HgGa4As4S [R3m], (11-20) surface, ending in HgGa4As4S over HgGa4As4S
functional: r2SCAN
surface energy γ: 0.6 J/m^2

(100)-oriented magnesium nitrate surface [Pa-3], terminated by O over NO
functional: r2SCAN
surface energy γ: 0.4 J/m^2

franklinite (zinc ferrite), (110) face, terminated by half a layer of O over half a layer of Fe, half a layer of O and ZnFeO2
functional: r2SCAN+U
surface energy γ: 1.6 J/m^2

(010)-oriented columbite-type zinc metavanadate surface, terminated by 2 O over 4 O
functional: r2SCAN
surface energy γ: 0.5 J/m^2

(331)-oriented cubic distrontium silicide surface, terminated by Sr over Si
functional: r2SCAN
surface energy γ: 0.6 J/m^2

(110)-oriented CrRh3 surface [Pm-3m], terminated by half a layer of Rh over CrRh
functional: r2SCAN
surface energy γ: 2.5 J/m^2

(110)-oriented Co5PtS8 surface [F-43m], terminated by half a layer of S over half a layer of Co, half a layer of S and Co3PtS4
functional: r2SCAN
surface energy γ: 1.1 J/m^2

(11-20)-oriented rhombohedral lanthanum cobalt manganite surface, terminated by O over O and O
functional: r2SCAN+U
surface energy γ: 1.3 J/m^2

(001)-oriented Ba2PdAs2 surface [C2/m], terminated by Ba over As and Pd
functional: r2SCAN+rVV10
surface energy γ: 0.6 J/m^2

(100)-oriented La5Pt2O12 surface [C2/m], terminated by 2 La over 2 O
functional: r2SCAN
surface energy γ: 1.3 J/m^2

(100)-oriented MgPd2Cu surface [Fm-3m], terminated by half a layer of Pd over MgCu
functional: r2SCAN
surface energy γ: 1.7 J/m^2

(010)-oriented LaNiGa2 surface [Cmmm], terminated by Ga over La
functional: r2SCAN
surface energy γ: 1.4 J/m^2

(0001)-oriented Sr2LaMg9 surface [R-3m], terminated by half a layer of Mg over Sr
functional: r2SCAN
surface energy γ: 0.7 J/m^2

CuBS2 [P21], (100) surface, ending in S over Cu
functional: r2SCAN
surface energy γ: 0.2 J/m^2

(100)-oriented CaPt2Ge2 surface [P4/nmm], terminated by CaPt2Ge2 over CaPt2Ge2
functional: r2SCAN
surface energy γ: 0.8 J/m^2

(001)-oriented zinc diselenite surface [Pbcn], terminated by Se over O
functional: r2SCAN
surface energy γ: 0.3 J/m^2

(10-10)-oriented cadmium selenide surface [P6_3mc], terminated by CdSe over Cd2Se2
functional: r2SCAN+rVV10
surface energy γ: 0.5 J/m^2

(011)-oriented Ba3Pt4In4 surface [Immm], terminated by Ba over In and Pt
functional: r2SCAN
surface energy γ: 0.6 J/m^2

(0001)-oriented Sr2Rh3Ir surface [R-3m], terminated by half a layer of Ir over Sr
functional: r2SCAN
surface energy γ: 1.3 J/m^2

(101)-oriented SrV(PO4)2 surface [C2/m], terminated by 2 O over 2 O and P
functional: r2SCAN+U
surface energy γ: 0.7 J/m^2

(111)-oriented Ba2PtHfO6 surface [Fm-3m], terminated by half a layer of Pt over BaO3
functional: r2SCAN
surface energy γ: 1.8 J/m^2

(0001)-oriented SnVO2 surface [R-3m], terminated by half a layer of Sn over O
functional: r2SCAN
surface energy γ: 0.4 J/m^2

(001)-oriented hafnia surface [P4_2/nmc], terminated by O over Hf
functional: r2SCAN
surface energy γ: 1.4 J/m^2

(101)-oriented D1a WNi4 surface, terminated by Ni over Ni and W
functional: r2SCAN
surface energy γ: 3.1 J/m^2